amorphous oxide with a metal composition of In:Ga:Zn = 1:1:2, Zn atom (bonded to 4 O; 3.64 Å from the defect) at an O vacancy (charge 0; the missing O was bonded to 1 Ga and 2 Zn; nearest metals Zn at 1.6 Å, Ga at 1.6 Å, Zn at 2.1 Å, Zn at 3.3 Å and Ga at 3.3 Å) by r2SCAN (remark: such values missed their lab check; a learned potential made the glass; includes a lasting rearrangement of the glass) → quadrupole coupling C_Q of ⁶⁷Zn 46.0 MHz, field-gradient asymmetry η 0.67
adatom of H on free-standing monolayer WSe2 (2H) under 2% biaxial compression by rev-vdW-DF2 (remark: the same atoms are lower as another defect; not checked against measurements) → binding energy of the free neutral atom to the sheet (positive if bound) 0.48 eV
As dangling bond (backed by one As, one Ga and one In) with added OH near the interface of Al2O3 on As-terminated In0.5Ga0.5As(001), 1.3 Å into the In0.5Ga0.5As from interface 2, the lower As-terminated (001) face of In0.5Ga0.5As against Al2O3 by HISS (remark: one site in one model; a metastable level in HSE06; a lower structure may be missing; the passivant also bonds to other atoms; the passivant doesn't stay bonded at the defect; the defect moves or rebonds away from this site; its depth differs with its charge; the same calculation in HSE06 missed its lab check) → transition level above valence band of In0.5Ga0.5As (0/-1) 0.55 eV
amorphous oxide of In and Ga in the atomic ratio 1:2, O atom (neighbours Ga at 1.88 Å (which has 5 O), Ga at 2.08 Å (5 O), In at 2.17 Å (5 O), In at 2.34 Å (5 O); 1.56 Å from the defect) at an O vacancy (charge +2; the missing O was bonded to 2 In and 1 Ga; nearest metals Ga at 2.0 Å, In at 2.1 Å, In at 2.5 Å, In at 3.0 Å and In at 3.2 Å), 1 eV broadening, energy scale calibrated to ZnO's measured peak by r²SCAN with half a core hole (remark: not checked against measurements; a learned potential made the glass) → peak cross-section of the O K-edge absorption (1st of 2 peaks) 1.36 Mb, peak cross-section of the O K-edge absorption (2nd of 2 peaks) 0.88 Mb
amorphous-phase In2O3, In atom (bonded to 6 O; 2.51 Å from the defect) at interstitial H (charge -1; as a hydroxyl; nearest metals In at 2.5 Å, In at 2.6 Å, In at 2.6 Å, In at 2.7 Å and In at 3.0 Å) by HSE06 on r²SCAN geometries (remark: such values missed their lab check, which had only other elements; a learned potential made the glass; it may ionize in a larger cell; metals trap two of the electrons, and in HSE06 such forms are almost never as stable as charge +1; includes a lasting rearrangement of the glass) → quadrupole coupling C_Q of ¹¹⁵In 186 MHz
H2* + Cl* → HCl* + H* on the mixed silicon–titanium-terminated (0001) surface of Ti5Si3 by r²SCAN+rVV10//rev-vdW-DF2 (remark: the same calculation in rev-vdW-DF2 missed its lab check; run without spin, with rev-vdW-DF2's change with spin added; the program warned about an electronic state; only an estimate, as no saddle converged) → activation barrier from the separately adsorbed reactants 1.61 eV
detachment of the dmap ligand from AlH(dmap)* on Ni2Al3(10-11) (Al-terminated), dmap: 1-dimethylamino-2-propoxide by RPBE//rev-vdW-DF2 (remark: DFT didn't follow the whole path) → activation barrier from the adsorbed reactant 0.95 eV
short-circuited TiN(111)/Hf0.5Zr0.5O2(001)/TiN(111) capacitor with a polar Pca2_1 film and Ti-terminated electrodes, 8 cation planes thick, ordered alloy, at -1% biaxial strain, rock-salt TiN strained to fit the film, abrupt single-domain model, polarization counted from cubic fluorite by r²SCAN+rVV10 (remark: not checked against measurements) → out-of-plane electric field in the film (negative if it opposes the polarization) 0.0 MV/cm
tungsten mononitride (WN) (Pm-3m, #221), Hf interstitial by RPBE on r²SCAN geometries (remark: not checked against measurements) → solution energy (against bulk Hf) -1.01 eV
slab of Ge(110) whose top-layer atoms are each capped with one H, etch step (*Ge)(*GeH)2GeF + HF(g) → (*GeH)2GeF2 + *GeH (HF breaking the Ge-Ge back bond), 1.36 nm² cell by transition-state theory on RPBE//r²SCAN+rVV10 (remark: r2SCAN+rVV10 missed its lab check on barriers) → log10 of the rate of crossing the barrier in s⁻¹ (from the gas at 1 Torr, per free site, 25 °C) -22.8, log10 of the rate of crossing the barrier in s⁻¹ (from the gas at 1 Torr, per free site, 250 °C) -11.6, log10 of the rate of crossing the barrier in s⁻¹ (from the gas at 1 Torr, per free site, 600 °C) -5.6, log10 of the rate constant of crossing the barrier in s⁻¹ (from the adsorbed state, 25 °C) -15.5
4H-SiC(0001) with a monolayer of H bonded atop the surface Si atoms, one per Si, reaction Si-H* + WF6 → Si-WF5* + HF (ligand exchange on a hydrogen-ended surface), 0.98 nm² cell by transition-state theory on HSE06-D3(BJ)//r²SCAN+rVV10 (remark: not checked against measurements; a lower path may exist; on the hexagonally stacked one of this polytype's two terraces) → log10 of the rate constant of crossing the barrier in s⁻¹ (from the adsorbed state, 300 °C) -13.7, log10 of the rate constant of crossing the barrier in s⁻¹ (from the adsorbed state, 400 °C) -9.8
Ir(100) with adsorbed CHCHCHCHCCH by rev-vdW-DF2 → net Bader charge on the adsorbate -0.57 e, work function change on adsorption (one adsorbate per 1.19 nm²) -0.92 eV, highest harmonic wavenumber of the adsorbate 3041 cm-1
CuAu-I ordered In0.5Ga0.5As (P-4m2, #115), vacancy-H pair (V_In–H_i), In and Ga in alternate (001) planes (the real alloy is mostly random), charge -1, Cs symmetry, local vibrational mode: the 3rd highest of 3, a bend or wag of H across its bond to As by r2SCAN (remark: a nearby empty level may soften the modes too much) → isotope shift of the harmonic wavenumber (D in place of the defect's H) -141.1 cm-1, harmonic H/D wavenumber ratio (D in place of the defect's H) 1.386
antipolar orthorhombic (Pbca) HfO2 with Sc on 6.25% of the cation sites and compensating vacancies on 1.56% of the O sites, clamped to the polar phase's (001) plane at +1% biaxial strain, in its own lowest orientation, one quasi-random Hf30Sc2O63 cell by r2SCAN (remark: not checked against measurements) → shortest edge of the pseudocubic cell 4.977 Å, middle edge of the pseudocubic cell 5.080 Å, longest edge of the pseudocubic cell 5.292 Å
Co/Ni(2 ML)/Ru(0001) (single adatom, pseudomorphic film) by PBEsol (remark: not checked against measurements; it may sink or react before it hops; it's partly embedded in the top layer; the added element's arrangement is assumed) → hopping diffusion barrier in the easiest direction 0.210 eV
amorphous oxide of Ga and Zn in the atomic ratio 1:5, Ga atom (bonded to 4 O at 1.82 to 1.95 Å), defect-free, quenched sample 3 by r2SCAN (remark: such values missed their lab check; a learned potential made the glass) → quadrupole coupling C_Q of ⁷¹Ga 22.3 MHz, field-gradient asymmetry η 0.84
monoclinic zirconium dioxide (P2_1/c, #14), Se-on-O substitution, charge +1, spin 1/2, on the O site with 3 Zr at a mean 2.09 Å, about C1 symmetry, nucleus: Zr with 6 O at 2.05 to 2.28 Å and 1 Se at 2.54 Å, 2.54 Å from the atom with the most spin by r²SCAN on HSE06 geometries (remark: this charge is never the stable one; the isotropic part is numerically unsure by about 3 MHz; the isotropic part lacks core polarization; in a test radical the isotropic part was over 25% off the all-electron value) → isotropic ⁹¹Zr hyperfine coupling a -15.1 MHz
rhenium (Re) (P6_3/mmc, #194), unsupported (0001) film with a thickness of 1.34 nm, made, 6 atomic layers, 300 K, current along [11-20], by projection on atomic spheres by r2SCAN → share of the ballistic conductance (layer 1 from the top) 19.9 %, share of the ballistic conductance (layer 2 from the top) 14.1 %, share of the ballistic conductance (layer 3 from the top) 16.0 %
vitreous Sc2O3, one He atom by rev-vdW-DF2 on r²SCAN+rVV10 geometries (remark: not checked against measurements; a learned potential made the glass; in some cells a lower path may be missing) → barrier to permeation (highest point of the easiest path through the glass, relative to the free gas, median over 5 cells) 1.75 eV, barrier to diffusion (highest point of the easiest path through the glass, relative to the lowest site, median over 5 cells) 1.15 eV
diamond cubic silicon (Fd-3m, #227), substitutional W, charge -1, spin 1/2, about D2d symmetry, nucleus: Si with 4 Si at 2.35 to 2.36 Å, 4.52 Å from the atom with the most spin, mean of 8 alike by HSE06 (remark: the isotropic part lacks core polarization) → isotropic ²⁹Si hyperfine coupling a 1.57 MHz, axial ²⁹Si hyperfine coupling b (A∥ = a + 2b) -0.18 MHz
free-standing (001) slab of polar orthorhombic (Pca21) Hf0.5Zr0.5O2 with 6 cation layers, polar axis c, Hf and Zr in alternate planes, 1×2 cell, with 2 × (OH⁻ added on the positive face and H⁺ added on the negative face), doped with 2 Sc for Hf and 1 O vacancy per 53 Å² cell, dopants in the outermost cation layer at the polarization's negative face by one-shot HSE06 on r²SCAN+rVV10 orbitals and geometries (remark: not checked against measurements) → solution energy (taking up bixbyite Sc2O3 and giving off monoclinic HfO2) -0.235 eV per Sc
aluminum and tantalum co-doped ZrO2, antipolar orthorhombic phase (Pbca), at 6.25% and 6.25% of cation sites, respectively, clamped to the polar phase's (001) plane at -2% biaxial strain, in its own lowest orientation, one quasi-random Zr28Al2Ta2O64 cell by r2SCAN (remark: not checked against measurements) → energy relative to the polar Pca21 film 0.8 meV per formula unit
hydroxylated hexagonal La2O3(0001), with 10.0 OH per nm², O atom (in CHO2; bonded to C, and to 2 La of the surface; accepting an H bond from O) of the adsorbed product of the step OH* + HCOOH → O2CH* + H2O, coverage 0.83 per nm² by r²SCAN on r²SCAN+rVV10 geometries (remark: one of several forms of this termination; the surface is metastable, as it has a lower form; the product may have lower forms; a little less sure, as it converged slowly) → Bader charge of O (with the core hole, counting its charge) -0.75 e, adsorbate's gain of Bader electrons with the core hole (which overstates the charge transfer) 0.16
amorphous In-Ga-Zn oxide (In:Ga:Zn = 1:3:6), Zn atom (bonded to 4 O; 3.75 Å from the defect) at an O vacancy (charge 0; the missing O was bonded to 2 Ga and 1 Zn; nearest metals Ga at 1.0 Å, Ga at 2.0 Å, Zn at 2.4 Å, Zn at 3.1 Å and Zn at 3.6 Å) by r2SCAN (remark: not checked against measurements; a learned potential made the glass; with the core hole its sign may differ) → initial-state Zn 1s binding-energy shift (relative to its element's mean in the defect-free film) -0.54 eV, initial-state Zn 1s binding-energy shift (relative to the same atom without the defect) -0.31 eV
solid Fe(C17H29)(P5) (C17H29 has SMILES CC(C)(C)c1cc(C(C)(C)C)[c-](C(C)(C)C)c1), molecular crystal, space group P21/c, 4 formula units per primitive cell by PBE0-D4//rev-vdW-DF2 (remark: the same calculation in rev-vdW-DF2 missed its lab check on differences between like compounds) → static sublimation energy (no vibrations) 117.6 kJ/mol, sublimation enthalpy at 298 K (estimated as the static energy minus 2RT) 112.6 kJ/mol, D4 dispersion part of the static sublimation energy 136.8 kJ/mol
protonolysis reaction SiH2I2(g) + H2O2(g) → SiH2IOOH(g) + HI(g) by transition-state theory with Eckart tunneling on PW6B95-D3(BJ)//ωB97X-D3(BJ) (remark: the same calculation in ωB97M-V missed its lab check on rates; part of the path wasn't followed, so the barrier may be higher) → log10 of the rate constant in cm³ molecule⁻¹ s⁻¹ (100 °C, high-pressure limit) -22.5, log10 of the rate constant in cm³ molecule⁻¹ s⁻¹ (200 °C, high-pressure limit) -20.7, log10 of the rate constant in cm³ molecule⁻¹ s⁻¹ (300 °C, high-pressure limit) -19.5, log10 of the rate constant in cm³ molecule⁻¹ s⁻¹ (400 °C, high-pressure limit) -18.6
InGaZnO4 (amorphous, surface OH: 6.9 nm⁻²), loss peak (mostly the O-H stretch of OH bonded to two Zn) in the infrared difference spectrum (after less before, reacting groups only, field normal to the surface, 20 cm-1 line width) of the step O-H* + TiCl4 → O-TiCl3* + HCl, 1.2 nm² cell by r²SCAN+rVV10 (remark: such values missed their lab check in r2SCAN+rVV10; one small patch, and a learned potential made the glass; the product may have lower forms) → harmonic wavenumber 3764 cm-1
an O vacancy near the interface of GeO2 on Ge(001), 1.9 Å into the amorphous GeO2 from interface 1, at a site bonded to 2 Ge by r2SCAN (remark: one site in one model; shallow levels aren't counted) → stable charge across the gap of Ge 0.00 e
single Al atom adsorbed on clean GaAs(110) by r²SCAN+rVV10 (remark: this method missed its lab check on metal adatoms) → adsorption energy from the free atom (negative if bound) -2.302 eV
the gas-phase dissociative electron attachment e⁻ + 4-MeOC6H4NH2 → C6H6NO⁻ (SMILES Nc1ccc([O])cc1) + CH3, parent molecule: 4-methoxyaniline by CCSD(T)//ωB97X-D3(BJ) (remark: not checked against measurements) → thermochemical threshold energy at 0 K 0.65 eV
clean Si(001)-(2×1), reaction SnH4(g) → SnH3* + H* (dissociative adsorption) at the two atoms of one dimer (bare Ge and bare Ge), 2.36 nm² cell by rev-vdW-DF2//r²SCAN+rVV10 (remark: not checked against measurements) → adsorption energy before reaction (negative if bound) -0.64 eV
polar orthorhombic hafnia (Pca2_1, #29), N-on-O substitution, charge +1, at a 3-fold site of O, C1 symmetry by HSE06 at r²SCAN's lattice → bond length N-O (at the defect) 1.511 Å